DFT results

Formula; Case; Functional; Energy of adsorption of SH (GGA-RPBE) [eV]; Energy of adsorption of NH3 (GGA-RPBE) [eV]; RPBE adsorption energy difference (SH minus NH3) [eV]
monoclinic cobalt monogermanide (31-1); slab: large; RPBE; -0.83; -0.57; -0.26